1. amorphous In-Zn oxide (In:Zn = 1:5), Zn atom (bonded to 4 O; 3.79 Å from the defect) at interstitial H (charge +1; as a hydroxyl; nearest metals Zn at 2.3 Å, Zn at 2.4 Å, In at 2.5 Å, In at 2.7 Å and Zn at 2.9 Å): DFT (r2SCAN) (remark: not checked against measurements; a learned potential made the glass; without the cell's charged background, about 0.2 eV higher per unit of positive charge; with the core hole its sign may differ) initial-state Zn 1s core-level binding energy shift relative to the Zn average in the defect-free film 0.52 eV, initial-state Zn 1s core-level binding energy shift relative to the same atom in the defect-free structure 0.04 eV